DFT results

cubic AuAg$_{7}$ (Fm$\bar{3}$m, No. 225), magnesium-on-silver substitution (next to 12 Ag), substitution level 1/28 by AM05 (remark: doubtful: it includes the strain energy of another functional's geometry) => substitution energy -0.7 eV
trigonal MgYRh (P31m, No. 157), hafnium-on-yttrium substitution, substitution level 1/9 by r2SCAN => substitution energy 0.6 eV
epsilon-tantalum(III) nitride (P$\bar{6}$2m, No. 189), zinc-on-tantalum substitution (6-fold site), substitution level 1/18 by optPBE-vdW (remark: doubtful: it includes the strain energy of another functional's geometry) => substitution energy 3.7 eV
hexagonal HfTa$_{2}$AlC$_{2}$ (P6$_{3}$/mmc, No. 194), germanium-on-carbon substitution, substitution level 1/16 by r2SCAN => substitution energy 4.5 eV
chalcopyrite magnesium germanium diphosphide, rhodium-on-magnesium substitution, substitution level 1/8 by PET-OMat-S+D3(BJ) (machine-learned potential) => substitution energy 1.2 eV
Sc8P3S4 (C2/m), As substituting for P (site 2 of 2), 1 in 6 by r2SCAN => substitution energy 0.4 eV
tetragonal Ti$_{2}$Ag (I4/mmm, No. 139), cadmium-on-titanium substitution, substitution level 1/18 by optPBE-vdW => substitution energy 0.5 eV
Nb2Sn3S6Se4 (P1), V substituting for Sn (next to 4 S and 2 Se), 1 in 6 by r2SCAN+D3(BJ) => substitution energy -1.2 eV
orthorhombic perovskite lanthanum indium oxide, calcium-on-lanthanum substitution, substitution level 1/8 by HSE06 (remark: doubtful: it includes the strain energy of another functional's geometry) => substitution energy 4.7 eV
1T-titanium(IV) selenide, tin-on-selenium substitution, substitution level 1/18 by LDA (remark: doubtful: it includes the strain energy of another functional's geometry) => substitution energy 1.8 eV
rhombohedral Ca$_{2}$Rh$_{3}$Pt (R$\bar{3}$m, No. 166), nickel-on-rhodium substitution, substitution level 1/12 by PET-OMat-S (machine-learned potential) => substitution energy 0.2 eV
Ba4SrGaAl5 (P-6m2), Zn substituting for Ga, 1 in 4 by r2SCAN => substitution energy 0.7 eV
B20 cobalt monosilicide, nickel-on-silicon substitution, substitution level 1/16 by r2SCAN+rVV10 => substitution energy 1.6 eV
cubic aluminium (P4$_{1}$32, No. 213), substitutional germanium dopant (site 1 of 2), substitution level 1/40 by PBEsol => substitution energy 0.2 eV
Li3NbO4 (I-43m), Ni substituting for Li, 1 in 12 by PBEsol => substitution energy 4.0 eV
rhombohedral Na$_{2}$ScO$_{6}$I (R$\bar{3}$, No. 148), bromine-on-iodine substitution, substitution level 1/4 by AM05 (remark: doubtful: it includes the strain energy of another functional's geometry) => substitution energy 3.4 eV
tetragonal Mg$_{2}$Rh$_{9}$Zn (P4/mmm, No. 123), copper-on-rhodium substitution (site 1 of 4), substitution level 1/36 by r2SCAN+D3(BJ) => substitution energy 0.1 eV
tetragonal Ca$_{2}$Pt$_{4}$ZnSi$_{3}$ (P$\bar{4}$m2, No. 115), gallium-on-platinum substitution (site 2 of 3), substitution level 1/16 by HSE06 (remark: doubtful: it includes the strain energy of another functional's geometry) => substitution energy 1.2 eV
trigonal Au$_{3}$CuSn$_{4}$ (P$\bar{3}$m1, No. 164), bismuth-on-tin substitution (site 1 of 4), substitution level 1/24 by LDA (remark: doubtful: it includes the strain energy of another functional's geometry) => substitution energy 0.4 eV
trigonal PdNiAgIn$_{2}$ (P3m1, No. 156), zinc-on-palladium substitution (next to 6 Ag, 2 In and 3 Ni), substitution level 1/6 by PET-OMat-S (machine-learned potential) => substitution energy 0.2 eV
TiAl3-type Pd$_{3}$In, iridium-on-indium substitution, substitution level 1/8 by optB86b-vdW (remark: doubtful: it includes the strain energy of another functional's geometry) => substitution energy 2.6 eV
Ba3Sc2ZrO9 (P-3m1), Y substituting for Sc, 1 in 4 by HSE06 (remark: doubtful: it includes the strain energy of another functional's geometry) => substitution energy 0.7 eV
monoclinic Cd$_{3}$Zn$_{4}$O$_{7}$ (Cm, No. 8), manganese-on-zinc substitution (site 3 of 4), substitution level 1/12 by r2SCAN => substitution energy -0.6 eV
Y4AsSe3 (Pm-3m), P substituting for Se, 1 in 12 by PET-MAD-S 1.6 (machine-learned potential) => substitution energy 0.0 eV
double perovskite La$_{2}$ZnPtO$_{6}$, sulfur-on-oxygen substitution (site 3 of 3), substitution level 1/24 by r2SCAN => substitution energy 3.0 eV
tetragonal RhPt$_{3}$ (I4/mmm, No. 139), iron-on-rhodium substitution, substitution level 1/8 by r2SCAN (remark: doubtful) => substitution energy -1.4 eV
tetragonal Rh$_{4}$InSe$_{8}$ (I$\bar{4}$m2, No. 119), chlorine-on-selenium substitution (4-fold site), substitution level 1/16 by r2SCAN => substitution energy -0.7 eV
RuCu3Al8 (Pm-3m), Zn substituting for Cu, 1 in 6 by r2SCAN+SOC => substitution energy 0.4 eV
cubic Co$_{5}$NiS$_{8}$ (F$\bar{4}$3m, No. 216), gold-on-nickel substitution, substitution level 1/4 by r2SCAN+rVV10 => substitution energy 1.3 eV
monoclinic Hf$_{4}$Pt$_{3}$Au (Pm, No. 6), nickel-on-gold substitution, substitution level 1/4 by r2SCAN+rVV10 => substitution energy 0.2 eV
monoclinic In$_{3}$GaTeSe$_{3}$ (Cm, No. 8), bromine-on-tellurium substitution (next to 3 In), substitution level 1/6 by PET-OMat-S+D3(BJ) (machine-learned potential) => substitution energy -0.7 eV
orthorhombic Fr$_{2}$Pd$_{3}$Te$_{4}$ (Fmmm, No. 69), barium-on-francium substitution, substitution level 1/8 by r2SCAN+D3(BJ) => substitution energy -0.4 eV